DFT results

When H2HgSiO4 (space group Pm, monoclinic) is calculated with MACE-MPA-0 (machine-learned potential), the frequency of the lowest Γ-point optical mode (negative values denote imaginary frequencies) is 76.27 cm^-1.
When AlB2-type HfB2 (space group P6/mmm, hexagonal) (+2.4% (0001) biaxial strain) is calculated with LDA, the frequency of the lowest Γ-point optical mode (negative values denote imaginary frequencies) is 450.4 cm^-1.